* PtZn2Cu intermetallic (Cmmm, No. 65): DFT (r2SCAN) density 11.99 g/cm³, mean distance to the nearest neighbour 2.645 Å, lattice constant a 5.368 Å, lattice constant b 7.227 Å, lattice constant c 2.780 Å, mean distance from the Zn site to its 12 nearest neighbours 2.674 Å
* Ba2SrNa intermetallic (Cmm2, No. 35), on the lattice of Ba2SrCa: DFT (PBEsol) (remark: doubtful) mean Fermi velocity 2.814 10⁵ m/s
* LiCuInGaTe4 (I-4): PET-OMat-S (machine-learned potential) bulk modulus 34 GPa
* zirconium monosilicide (ZrSi) (Pm-3m, No. 221): DFT (PBEsol) density of states within about 0.2 eV of the Fermi level 1.385 states/eV per atom, mean Fermi velocity 3.202 10⁵ m/s, energy relative to the Cmcm structure 597.2 meV/atom